Calculated properties

When CuPdSn₆ (space group R3̄) is calculated with MACE-MPA-0 (machine-learned potential), the Hill-averaged shear modulus GH is 6.66 GPa, the E_VRH is 19.15 GPa, the single-crystal elastic constant C11 is 74.49 GPa, the single-crystal elastic constant C12 is 58.24 GPa, the single-crystal elastic constant C13 is 49.33 GPa and the single-crystal elastic constant C33 is 46.53 GPa. We ran HSE12s on Cd₂La₅Sn (space group I4/mcm) (-3.6% biaxial strain in the (001) plane) and found that its mean density of states in a window of roughly ±0.4 eV centred on EF is 1.191 states/eV per atom, its ΔE vs. the undeformed cell is 11.97 meV/atom and its direction-averaged in-plane stress σip (positive for tension) is -0.764 GPa. We ran MS-B86bl on Ru2AgCu5 (space group P3m1) (+3% uniaxial strain along [0001]) and found that its average volume per atom is 13.1 A^3/atom. We ran PET-OMat-S (machine-learned potential) on Fe2Co3 (space group R-3m) and found that its formation energy is -0.02 eV atom⁻¹. We ran DFT-r2SCAN on B₆CNa (space group Amm2) and found that its CBM effective mass is 0.35 m0. When Al₇AsP₂Sb₄ (space group R3m) is calculated with DFT-HSE06, the calculated direct band gap is 1.044 eV. When Co₂Pt (space group Cmcm) is calculated with DFT (LDA), the average volume per atom is 11.8 A^3/atom. When PdCoSn6 (space group R-3) is calculated with BLYP, the mean density of states in a window of roughly ±0.2 eV centred on EF is 0.647 states/eV per atom.